Simulation summary

Mn₂NiS₄ (Fd3̄m, cubic) was studied in r2SCAN meta-GGA, where its density of states at the Fermi level equals 0.36 per eV per atom.

Within r2SCAN meta-GGA, Sn₂CuPd (P2₁/m, monoclinic) is found to have a density of states at the Fermi level of 0.32 per eV per atom.